* C₂MgN₂Se₂ (No. 14): PET-OMat-S (machine-learned potential) (remark: doubtful: it includes the strain energy of another functional's geometry) formation energy -0.08 eV/atom
* AlGa₂BiN₄ (No. 82): SevenNet-l3i5 (machine-learned potential) (remark: without LO-TO splitting) highest zone-center phonon frequency 615 cm-1
* KCdCl2Br (P4/mmm): r2SCAN mean electron effective mass 0.25 m_e
* Ga₄InP₂As₃ (No. 44): PET-MAD-S 1.6 (machine-learned potential) formation energy -0.44 eV/atom
* AlCr₂YO₆ (No. 146), R3-type order, 100% pairs of dissimilar atoms: PBEsol+U net magnetic moment 0.60 μB/atom
* PbGeSeO6 (P312), +0.75% uniaxial strain along [0001]: r2SCAN energy relative to the unstrained cell 0.179 meV/atom, uniaxial stress, positive in tension 0.940 GPa
* SnSeTe (C2/m), +1% biaxial strain in the (100) plane, other dimensions held: HSE06 (remark: doubtful: the average over energy may be far from the value at the Fermi level itself, and can even change the other way) density of states within about 0.2 eV of the Fermi level 0.299 states/eV per atom
* CuAg₂SiTe₄ (No. 121): MACE-MPA-0 (machine-learned potential) lowest optical phonon at the zone centre (negative if imaginary) 44.25 cm⁻¹
* wolframite-type MoMgO₄: AM05 hole mass (harmonic mean over directions) 2.932 m_e
* Al₄Ti₃Ru (No. 123), constrained to the RuCu₃Al₄ lattice: PBEsol density of states within about 0.2 eV of the Fermi level 0.821 states/eV per atom, elastic constant C11 373.7 GPa, elastic constant C12 93.52 GPa, elastic constant C13 256.2 GPa, elastic constant C33 235.7 GPa, elastic constant C44 147.1 GPa
* FeIr3 (Pm-3m), +0.8% uniaxial strain along [001]: PBEsol net magnetic moment 0.00 μB/atom
* Sc₃Mg₅ (No. 65): r2SCAN bulk modulus 49 GPa